First-principles data

HISS predicts that L21 Co2GeMn ((111) plane strained biaxially by +1%) (remark: doubtful) has an atomic volume of 14.0 Å^3/atom.